Calculated properties

| Crystal | Space group | Theory | E_form [eV atom⁻¹] | experimental value |
|---|---|---|---|---|
| Ba3HgGa2Al3 | P-62m | r2SCAN meta-GGA | -0.4 | - |
| KFe3SiO7 | Cm | r2SCAN meta-GGA | -1.9 | - |
| Ba4Zn2Fe2O9 | C2 | r2SCAN meta-GGA | -2.3 | - |
| YBiTe3 | P21/m | r²SCAN+rVV10 | -0.9 | - |
| RbMg(CO3)F | P-6c2 | HSE06 hybrid DFT | -2.3 | - |
| Pa2FeSb4 | P-4m2 | r²SCAN+rVV10 | -0.5 | - |
| lead hexathiohypodiphosphate (Pb2P2S6) | P21/c | r2SCAN meta-GGA | -0.5 | - |
| LiSbS2 | Pmm2 | r2SCAN meta-GGA | -0.7 | - |
| Cs2BaSnTe4 | I-42m | r2SCAN meta-GGA | -1.2 | - |
| MgPO3F | R-3 | r²SCAN+rVV10 | -2.9 | - |
| K7AsTe2 | P63/mmc | GGA-PBE | -0.7 | - |
| CeCoAl2 | Cmcm | r2SCAN meta-GGA | -0.3 | - |
| titanite-type MnSi2O5 | - | HSE06 hybrid DFT | -2.6 | - |
| Y2CrTe4 | P2/m | GGA-PBE | -0.9 | - |
| KAgAuP3 | Cc | r²SCAN+rVV10 | -0.3 | - |
| LiAgF4 | C2/m | HSE06 hybrid DFT | -1.7 | - |
| SrYbSn | Pnma | GGA-PBE | -0.6 | - |
| CsMnFeTe3 | Pmm2 | r2SCAN meta-GGA | -0.6 | - |
| Co2As2O5 | C2 | r²SCAN+U | -1.3 | - |
| ZnAl2S4 | Fd-3m | r²SCAN+rVV10 | -1.2 | - |
| K2Fe2PdO5 | Imma | r2SCAN meta-GGA | -1.5 | - |
| CoF3 | R-3c | r2SCAN meta-GGA | -2.2 | formation enthalpy = -790.78 kJ/mol |
| RbFeTi2O6 | P2/m | r2SCAN meta-GGA | -2.6 | - |
| Cr2ClF5 | I41md | r²SCAN+U | -2.7 | - |